DFT results

Task: estimate the r2SCAN+rVV10 result for SnGe4SeTe4 (Cm) (-1% biaxial strain in the (100) plane).
Answer: volume 27.0 Å³/atom